Computed values

Within HSE06, Cu substituting for Si in Lu$_2$Si$_2$O$_7$ (C2/m, #12) (1 in 6) is found to have a substitutional energy of 11.33 eV.
Ga substituting for Zn in BeZnSi$_2$P$_4$ (I-4, #82) (1 in 4) was studied in vdW-DF2, where its substitutional energy equals 1.18 eV.
Co substituting for Si (site 4 of 7) in SnGe2Si7 (Imm2) (1 in 35) was studied in HSE06 (remark: doubtful: it includes the strain energy of another functional's geometry), where its substitutional energy equals 2.18 eV.
Zr substituting for Hf (next to 6 N) in Hf2VCN2 (P3m1) (1 in 8) was studied in r²SCAN (remark: doubtful: the cells may differ in a second way, such as a distortion that only some of them made, so their differences needn't come from the stated change), where its substitutional energy equals 0.04 eV.
Within vdW-DF2, Ti substituting for Hf in HfNb2P (Cmcm) (1 in 6) (remark: doubtful: it includes the strain energy of another functional's geometry) is found to have a substitutional energy of 0.29 eV.
Cs substituting for Ba in Ba$_2$HfTaO$_6$ (Fm-3m, #225) (1 in 8) was studied in r²SCAN, where its substitutional energy equals 1.45 eV.
A C-for-N substitution (C_N) in rhombohedral AuHf3N (R-3m) (1 out of 7) was studied in r²SCAN (remark: doubtful), where its substitutional energy equals 1.53 eV.
Within GAM, Li substituting for Zn (site 3 of 3) in SrZn$_3$ (C2/m, #12) (1 in 27) (remark: doubtful: it includes the strain energy of another functional's geometry) is found to have a substitutional energy of 0.19 eV.
In substituting for Ge in Sr$_3$Ga$_3$Ge$_2$TaO$_{14}$ (P321, #150) (1 in 4) was studied in r²SCAN, where its substitutional energy equals 4.30 eV.
Nb substituting for Sc in Sc$_2$Mn$_2$CSi$_2$ (I4/mmm, #139) (1 in 10) was studied in PET-OMat-S (machine-learned potential), where its substitutional energy equals 0.51 eV.
Within r²SCAN+SOC, P substituting for Se (next to 1 Ga and 3 Zn) in AgZn2GaSe4 (Pm) (1 in 16) (remark: doubtful: it includes the strain energy of another functional's geometry) is found to have a substitutional energy of 1.04 eV.
Within HSE06, Bi substituting for Ga in Ga2Se2Te (I41md) (1 in 16) is found to have a substitutional energy of 1.76 eV.
Ga substituting for Al (site 2 of 3) in Ru$_6$Al$_5$P (C2/m, #12) (1 in 10) was studied in r²SCAN, where its substitutional energy equals 0.89 eV.
N substituting for B in Pd$_2$B (Pnnm, #58) (1 in 8) was studied in r²SCAN, where its substitutional energy equals 2.27 eV.
Ga substituting for Cd in Ag$_2$CdSiSe$_3$Te (Cm, #8) (1 in 4) was studied in GGA-PBEsol (remark: doubtful), where its substitutional energy equals 0.64 eV.
Within rSCAN, Te substituting for Ta in cubic double perovskite Sr$_2$AlTaO$_6$ (1 in 4) (remark: doubtful: it includes the strain energy of another functional's geometry) is found to have a substitutional energy of 8.82 eV.